DFT results

- Rb₂KAu₃Sb₂ [R3̄m, #166]: r²SCAN electronic contribution to the dielectric constant 8.32